{"formula": "RuCl2(CO)3* + O* → RuCl2(CO)2* + CO2* step on the (0001) surface of Ru", "xc": "rev-vdW-DF2", "remark": "this method missed its lab check; the saddle is only one stage's, and another may be higher; DFT didn't follow the whole path; further bonds break past the saddle", "Ea relative to separately adsorbed reactants [eV]": 1.67}
{"formula": "HCOOH* + F* → HCOO* + HF* on Mo(110) (10.7 F/nm² precoverage)", "case": "surface cell area 1.12 nm²", "xc": "rev-vdW-DF2", "remark": "this method missed its lab check on clean surfaces' barriers; the layer rearranges into a higher form than its reference, and a lower one may exist; the layer has a lower arrangement that the search missed", "Ea relative to separately adsorbed reactants [eV]": 0.51}